aqueous [Ba(NH3)(H2O)8]²⁺ (capped square antiprismatic, singlet) was studied in B3LYP-D4/C-PCM with 12 explicit outer waters, where its number of H-bonds accepted by the solute from the outer waters equals 7.
Within DFT-HSE06, the point defect $\mathrm{Bi_{Si}}$ in sinoite (Si$_2$ON$_2$) (remark: spin-orbit coupling matters here, and is left out; the host's gap may be too narrow; this method missed its lab check) is found to have a transition level (-1/-3) below E$_c$ of 0.97 eV.
Within DFT-r2SCAN, MgZnO2 (Pmc21) with Si on 6.25% of the Mg sites (1.3×10²¹ cm⁻³) (ordered alloy, periodic array of neutral dopants, at the undoped r2SCAN lattice, no spin-orbit coupling) (remark: the same calculation in HSE06 missed its lab check) is found to have a calculated bandgap shift upon doping, measured between the host-like band edges of -0.129 eV.
The reaction Y-O + H2 → Y-H + H-O of one molecule with one Y-O bond in Y$_2$O$_3$ with an amorphous structure (reacting bond 2.28 Å, picked for a low product, attacked Y CN(O) = 6, leaving O CN(Y) = 4, angles to the bond 89°/100°/134°) was studied in r2SCAN+rVV10 (remark: not checked against measurements; a learned potential made the glass; the search is unsure in glasses with a metal), where its reactant complex energy with respect to the isolated molecule and the empty glass equals 0.24 eV.
Within DFT-r2SCAN, an O atom (neighbours Ga at 1.94 Å (which has 5 O), In at 2.20 Å (6 O), In at 2.22 Å (5 O), In at 2.46 Å (5 O); 1.55 Å from the defect) at an O vacancy (charge 0; the missing O was bonded to 2 In and 1 Ga; nearest metals Ga at 1.6 Å, In at 1.7 Å, In at 2.7 Å, In at 2.9 Å and Ga at 3.4 Å) in amorphous In-Ga oxide (In:Ga = 1:2) (remark: not checked against measurements; a learned potential made the glass; with the core hole its sign may differ) is found to have an initial-state oxygen 1s core-electron binding energy minus its mean value in the film without defects of -0.05 eV and an O 1s binding energy shift in the initial-state approximation, relative to the same atom without the defect of 0.62 eV.
The reaction HI(g) → I(surface) + 1/2 H2(g) on I adsorbed on clean W(110), coverage 4.7 nm⁻² (A = 0.85 nm² per surface cell) was studied in r2SCAN+rVV10 (remark: this method missed its lab check), where its mean ΔE$_{rxn}$ from zero up to this coverage equals -2.67 eV.
Sr on Hf's site next to Ta on Hf's site in HfO2 (Pca21) (charge 0, spin 1/2, about C1 symmetry, nucleus: O with 3 Hf at 2.03 to 2.14 Å, 4.55 Å from the atom with the most spin) was studied in r2SCAN on HSE06 geometries (remark: this charge is never the stable one; the electron may be partly the host's own; in a test radical the isotropic part was over 25% off the all-electron value), where its isotropic part of the ¹⁷O hyperfine tensor equals -3.94 MHz and its axial component of the ¹⁷O hyperfine tensor, (A∥ − A$_{iso}$)/2 equals -3.99 MHz.
Ru-for-Si substitution at the (101) twin interface in TiSi$_2$ with the C54 structure (Si replaced by the solute 2.1 Å from the plane of the boundary, one solute every 0.80 nm², axes a, b, c in order of increasing length) was studied in DFT-r2SCAN (remark: not checked against measurements), where its bulk-to-segregation-site energy difference for the solute, substitutional in bulk TiSi$_2$ as reference (negative = exothermic segregation) equals -0.03 eV.